vdW-DF2 predicts that Nb4Ru (space group Fmmm) has a density of electronic states g(E) within roughly 0.2 eV on either side of the Fermi level of 1.249 states/eV per atom.

HSE06 predicts that MgFePt2 (space group P4/mmm) (biaxial ε∥ = +1%, (001) plane) has a density of electronic states g(E) within roughly 0.2 eV on either side of the Fermi level of 0.233 states/eV per atom, a spin polarisation of the electronic states near the Fermi level of -26.38 %, a maximum site-projected spin moment of 3.708 μ_B, an energy relative to the unstrained structure of 1.737 meV per atom and a mean in-plane stress σ∥ (positive = tensile) of 1.754 GPa.

r²SCAN gives TiNbCu2Si4 (space group P4mm) a density of electronic states g(E) within roughly 0.2 eV on either side of the Fermi level of 0.208 states/eV per atom.

rev-vdW-DF2 gives CoPtW2P4 (space group P-3m1) (in the CoNiW2P4 lattice) a density of electronic states g(E) within roughly 0.2 eV on either side of the Fermi level of 0.294 states/eV per atom.

r²SCAN predicts that Mn3FeNi2 (space group P4/mmm) (biaxial ε∥ = +1.5%, (110) plane) has a density of electronic states g(E) within roughly 0.2 eV on either side of the Fermi level of 0.466 states/eV per atom, a spin polarisation of the electronic states near the Fermi level of -37.19 %, a maximum site-projected spin moment of 3.769 μ_B, an energy relative to the unstrained structure of 7.989 meV per atom and a mean in-plane stress σ∥ (positive = tensile) of -0.103 GPa.

PBEsol predicts that cubic Laves phase LaCo2 has a density of electronic states g(E) within roughly 0.2 eV on either side of the Fermi level of 1.243 states/eV per atom, a spin polarisation of the electronic states near the Fermi level of -36.64 % and a maximum site-projected spin moment of 0.285 μ_B.

r²SCAN+rVV10 predicts that 1T-PdS2 has a density of electronic states g(E) within roughly 0.2 eV on either side of the Fermi level of 0.279 states/eV per atom and a Fermi velocity averaged over the Fermi surface of 3.860 10⁵ m/s.

TASK gives FeCo4Pd (space group P3m1) a density of electronic states g(E) within roughly 0.2 eV on either side of the Fermi level of 0.798 states/eV per atom, a spin polarisation of the electronic states near the Fermi level of -69.19 % and a maximum site-projected spin moment of 2.981 μ_B.

HSE06 gives L21 FeCo2Ge a density of electronic states g(E) within roughly 0.2 eV on either side of the Fermi level of 0.117 states/eV per atom, a spin polarisation of the electronic states near the Fermi level of 99.88 % and a maximum site-projected spin moment of 3.309 μ_B.

SG4 gives SrLa2Ag (space group P4mm) a density of electronic states g(E) within roughly 0.2 eV on either side of the Fermi level of 1.173 states/eV per atom.

vdW-DF-C09 predicts that GeSi3 (space group R-3) (biaxial ε∥ = +0.5%, (0001) plane) has a density of electronic states g(E) within roughly 0.2 eV on either side of the Fermi level of 0.103 states/eV per atom.

WC predicts that TaNi5 (space group F-43m) has a density of electronic states g(E) within roughly 0.2 eV on either side of the Fermi level of 0.737 states/eV per atom.

vdW-DF3-opt2 predicts that NbNi2Si3 (space group P-4m2) has a density of electronic states g(E) within roughly 0.2 eV on either side of the Fermi level of 0.539 states/eV per atom.

r²SCAN gives IrRhZnAl (space group F-43m) (biaxial ε∥ = -2.4%, (110) plane) a density of electronic states g(E) within roughly 0.2 eV on either side of the Fermi level of 0.229 states/eV per atom, a Fermi velocity averaged over the Fermi surface of 9.821 10⁵ m/s, an energy relative to the unstrained structure of 22.46 meV per atom and a mean in-plane stress σ∥ (positive = tensile) of -11.87 GPa.

PBEsol+SOC gives FeRh3Al2 (space group P4/mmm) (+3% uniaxial strain parallel to [100]) a density of electronic states g(E) within roughly 0.2 eV on either side of the Fermi level of 0.564 states/eV per atom, a maximum site-projected spin moment of 3.144 μ_B and a maximum on-site orbital magnetic moment (absolute value) of 0.067 μ_B.

BLYP gives BaZrIr (space group P4/nmm) (remark: doubtful: it relaxed to a cell whose proportions differ from the given one's by over 8%) a density of electronic states g(E) within roughly 0.2 eV on either side of the Fermi level of 0.959 states/eV per atom.